| crystal | space group | case | method | n-type Schottky barrier height on SrTiO<sub>3</sub>(001) (r2SCAN+rVV10 with HSE06 band edges) [eV] | p-type Schottky barrier height on SrTiO<sub>3</sub>(001) (r2SCAN+rVV10 with HSE06 band edges) [eV] |
|---|---|---|---|---|---|
| In<sub>3</sub>Zr<sub>4</sub>SnTe<sub>4</sub> | P-42m | partner: SrTiO3(001) | r²SCAN+rVV10 with HSE06's edges | 1.82 | 1.54 |
| Pd<sub>7</sub>In<sub>3</sub> | C2/m | - | r²SCAN+rVV10 with HSE06's edges | 0.88 | 2.47 |
| ordered In<sub>0.5</sub>Ga<sub>0.5</sub>ZrTe | P-4m2 | partner: SrTiO3(001) | r²SCAN+rVV10 with HSE06's edges | 1.88 | 1.47 |